Calculated properties

| crystal | case | theory | remark | result |
|---|---|---|---|---|
| gaseous CoCp(CO)(NH3) | name: ammine(carbonyl)(cyclopentadienyl)cobalt | binary-encounter-Bethe (BEB) theory on G0W0 levels//ωB97X-D3(BJ) | not checked against measurements; a ground state's spin is unsure | k_ion (Maxwellian electrons, kBT = 2 eV) 1.5e-15 m³/s; k_ion (Maxwellian electrons, kBT = 3 eV) 7.7e-15 m³/s; k_ion (Maxwellian electrons, kBT = 5 eV) 3.7e-14 m³/s; k_ion (Maxwellian electrons, kBT = 10 eV) 1.7e-13 m³/s |
| gaseous SiMe3(OAc) | name: (acetato)trimethylsilane | binary-encounter-Bethe (BEB) theory on Hartree-Fock orbitals with an ωB97M-V threshold | not checked against measurements | k_ion (Maxwellian electrons, kBT = 2 eV) 2.1e-16 m³/s; k_ion (Maxwellian electrons, kBT = 3 eV) 2.2e-15 m³/s |